DFT (LDA) gives Rb2LaYO4 (P2/m) an aggregate shear-wave velocity V_S of 2.882 km/s and an elastic Debye temperature θ_D of 369.0 K.
DFT-PBEsol predicts that tetragonal Ti2FeCoAl8 (I4/mmm) has an aggregate shear-wave velocity V_S of 3.795 km/s and an elastic Debye temperature θ_D of 521.1 K.
DFT-PBEsol gives triclinic Hg6S2TeSe3 (P1) an aggregate shear-wave velocity V_S of 1.350 km/s and an elastic Debye temperature θ_D of 148.4 K.
DFT-PBEsol gives monoclinic Sr2Ca2SiGeO8 (C2) an aggregate shear-wave velocity V_S of 3.013 km/s and an elastic Debye temperature θ_D of 414.7 K.
MACE-MPA-0 (machine-learned potential) gives cubic Hf4Au4In3Ga (P-43m) an aggregate shear-wave velocity V_S of 1.790 km/s and an elastic Debye temperature θ_D of 212.6 K.
PET-MAD-S 1.6 (machine-learned potential) predicts that monoclinic Cs2Au2Zn2TeSe3 (Cm) has an aggregate shear-wave velocity V_S of 1.229 km/s and an elastic Debye temperature θ_D of 130.4 K.
MACE-MPA-0 (machine-learned potential) gives monoclinic Ba2BiSbO2Te3 (Cm) an aggregate shear-wave velocity V_S of 1.733 km/s and an elastic Debye temperature θ_D of 182.4 K.
rev-vdW-DF2 predicts that monoclinic RbTlCuAuI4 (C2) has an aggregate shear-wave velocity V_S of 0.837 km/s and an elastic Debye temperature θ_D of 82.75 K.
MACE-MPA-0 (machine-learned potential) gives PrMn2SiGe (Cmcm) an aggregate shear-wave velocity V_S of 2.970 km/s and an elastic Debye temperature θ_D of 376.1 K.
MACE-MPA-0 (machine-learned potential) gives trigonal HfFe2Pd9 (P-3m1) (remark: not the ground state) an aggregate shear-wave velocity V_S of 2.596 km/s and an elastic Debye temperature θ_D of 347.3 K.
DFT-PBEsol gives monoclinic BaAu2SnO2Se2 (C2) an aggregate shear-wave velocity V_S of 0.887 km/s and an elastic Debye temperature θ_D of 101.1 K.
SevenNet-l3i5 (machine-learned potential) gives monoclinic In3GaSb2As2 (Cm) an aggregate shear-wave velocity V_S of 1.789 km/s and an elastic Debye temperature θ_D of 189.2 K.
DFT-PBEsol predicts that tetragonal ordered AlAs0.25Sb0.75 (P-4m2) has an aggregate shear-wave velocity V_S of 2.728 km/s and an elastic Debye temperature θ_D of 299.1 K.
rVV10 gives InAlS2 (Cm) an aggregate shear-wave velocity V_S of 2.039 km/s and an elastic Debye temperature θ_D of 230.6 K.
HISS predicts that trigonal In3AlP2Sb2 (P3m1) has an aggregate shear-wave velocity V_S of 2.531 km/s and an elastic Debye temperature θ_D of 275.8 K.
HISS gives triclinic Mg2PbGePAs3 (P1) an aggregate shear-wave velocity V_S of 2.487 km/s and an elastic Debye temperature θ_D of 279.9 K.
DFT-PBEsol predicts that monoclinic InAlTe3 (P21/m) has an aggregate shear-wave velocity V_S of 1.155 km/s and an elastic Debye temperature θ_D of 118.2 K.
DFT-PBEsol predicts that rhombohedral Lu6CoO12 (R-3) has an aggregate shear-wave velocity V_S of 2.641 km/s and an elastic Debye temperature θ_D of 384.2 K.
DFT-PBEsol predicts that monoclinic Gd3Na2InS6 (C2/m) has an aggregate shear-wave velocity V_S of 2.321 km/s and an elastic Debye temperature θ_D of 267.5 K.
PET-OMAD-S (machine-learned potential) predicts that orthorhombic ScHf4Ti (Amm2) has an aggregate shear-wave velocity V_S of 1.842 km/s and an elastic Debye temperature θ_D of 222.5 K.
PET-OMAD-S (machine-learned potential) predicts that Sr5CaAs4P2 (Amm2) has an aggregate shear-wave velocity V_S of 2.491 km/s and an elastic Debye temperature θ_D of 270.5 K.
DFT-PBEsol gives orthorhombic IrInS (Pmn21) an aggregate shear-wave velocity V_S of 2.618 km/s and an elastic Debye temperature θ_D of 331.3 K.
PET-OMat-S (machine-learned potential) predicts that rhombohedral CsK3BeBi2 (R3m) has an aggregate shear-wave velocity V_S of 1.115 km/s and an elastic Debye temperature θ_D of 103.5 K.
DFT-PBEsol gives monoclinic MgSbS2Br (C2/m) an aggregate shear-wave velocity V_S of 2.444 km/s and an elastic Debye temperature θ_D of 284.7 K.
DFT-PBEsol predicts that tetragonal Al3PAs2 (I-4m2) has an aggregate shear-wave velocity V_S of 3.561 km/s and an elastic Debye temperature θ_D of 420.9 K.
MACE-MPA-0 (machine-learned potential) gives monoclinic Y2ScIn3Se6 (C2/m) an aggregate shear-wave velocity V_S of 2.076 km/s and an elastic Debye temperature θ_D of 224.9 K.
DFT-PBEsol predicts that monoclinic KNaLi2Be4Sb4 (C2/m) has an aggregate shear-wave velocity V_S of 2.431 km/s and an elastic Debye temperature θ_D of 293.4 K.
DFT-PBEsol gives monoclinic InAl4As2Sb3 (Cm) an aggregate shear-wave velocity V_S of 2.591 km/s and an elastic Debye temperature θ_D of 285.2 K.
MACE-MPA-0 (machine-learned potential) gives cubic K4Ba4As3P (P-43m) an aggregate shear-wave velocity V_S of 1.884 km/s and an elastic Debye temperature θ_D of 184.4 K.
DFT-PBEsol predicts that Zr4Te3S (Pm) has an aggregate shear-wave velocity V_S of 2.390 km/s and an elastic Debye temperature θ_D of 283.3 K.
PET-MAD-S 1.6 (machine-learned potential) gives Ta2NbW3C4 (Pm) an aggregate shear-wave velocity V_S of 3.110 km/s and an elastic Debye temperature θ_D of 449.3 K.
DFT-r2SCAN predicts that triclinic Si3CO8 (P1) has an aggregate shear-wave velocity V_S of 3.477 km/s and an elastic Debye temperature θ_D of 480.9 K.